Simulation summary

formula & case & theory & calculated band gap [eV] & measured \\
\hline
β-Si$_3$N$_4$ & +2% biaxial strain parallel to (0001) & DFT-PBEsol & 4.09 & unstrained Si3N4 (amorphous): band gap 5.0 eV (298 K) \\